DFT results

At the HSE06 hybrid DFT level, calcium on the gallium site (site 2 of 2) in SrGa₄O₇ [C2/c] (on 1 of 8 sublattice sites) shows a ΔE_sub of 1.38 eV. According to GGA-PBEsol, Ta substituting for Mo (site 2 of 2) in Ca3MoO6 [R-3] (1 in 4) has a ΔE_sub of -1.04 eV. At the SevenNet-0 (machine-learned potential) level, copper on the rhodium site in TiVRhGa [F4̄3m] (on 1 of 8 sublattice sites) shows a ΔE_sub of 1.73 eV. At the HSE06 hybrid DFT level, Mn substituting for Ni in PdNiGe [P4/nmm] (1 in 8) shows a ΔE_sub of 1.45 eV.